Simulation summary

According to r2SCAN meta-GGA, Sn₄Pd₆Na (space group P6̄m2) has a G of 16 GPa and a Young's modulus of elasticity of 47 GPa. According to r2SCAN meta-GGA, Nb₄TaSr₂O₉ (space group P4/mmm) has a G of 110 GPa and a Young's modulus of elasticity of 280 GPa.